| Compound | Symmetry | Method | Ba 5p PDOS per atom integrated over occupied states | DOS-weighted average of E − E_VBM over occupied Ba 5p states [eV] | Sb 5s PDOS per atom integrated over occupied states | DOS-weighted average of E − E_VBM over occupied Sb 5s states [eV] | Sb 5p PDOS per atom integrated over occupied states | DOS-weighted average of E − E_VBM over occupied Sb 5p states [eV] |
|---|---|---|---|---|---|---|---|---|
| monoclinic Ba₆Sb₃P | P2₁/c, no. 14 | r²SCAN+rVV10 | 6.0 | -13.21 | 1.8 | -7.47 | 4.9 | -0.64 |